compound, space group, functional, remark, magnetization M [μB/atom]
6H-perovskite MgBa3Sb2O9, -, r2SCAN+rVV10, -, 0.00
ZrTiN2, R-3m, r2SCAN, -, 0.00
Pd6TiCa, #123, r2SCAN, -, 0.00
Cu11Y3, #71, r2SCAN, -, 0.00
YZr2N3, C2/m, r2SCAN, -, 0.00
Pt5YSi3, #63, r2SCAN, -, 0.00
LaYO4, #8, HSE06, -, 0.00
germanium(II) fluoride, #19, r2SCAN+rVV10, -, 0.00
Zn7Cd8PdSi16P32, #82, r2SCAN, -, 0.00
Fe4Al3Si, C2/m, r2SCAN, -, 0.00
Y4C3, #220, r2SCAN, -, 0.00
HfTa2Te6, C2/m, r2SCAN+D4, the magnetic order is undecided, 0.08
HgAg2SiSe3S, #8, HSE06+D3, -, 0.00
Si3As4, P-43m, r2SCAN+rVV10, -, 0.00
MgRb4Br6, #167, r2SCAN+rVV10, -, 0.00
AgCu8Hg4Ge3Te8S8, Imm2, r2SCAN, -, 0.00
MoMn31N32, #139, r2SCAN, -, 0.03
TiZrCa2Si2O10, #2, r2SCAN+rVV10, -, 0.00
W5Li7O16, #1, r2SCAN+U+rVV10, -, 0.00
GaSc3N2, #194, r2SCAN, -, 0.00
Li2CdTiO4, P4122, r2SCAN, -, 0.00
zinc molybdenum oxide, #12, r2SCAN+U+rVV10, -, 0.00
Nb4In3NiBi8O28, #1, r2SCAN, the magnetic order is undecided, 0.07
Ga5CoZr, #123, PBEsol, -, 0.00
RhPd2, P-3m1, r2SCAN, -, 0.69
PtLiSb2, #164, r2SCAN+rVV10, -, 0.00
MnMg3O4, #139, r2SCAN+U, -, 0.00
Cr3Si4, #139, PBEsol, -, 0.00
Mn6Co5Ge, Cmmm, r2SCAN, -, 2.21
In7ScAg16B8S32, #82, HSE06, -, 0.00
W15OsSc16N48, #1, r2SCAN, -, 0.00
LiSc4O5, I4/m, r2SCAN, -, 0.00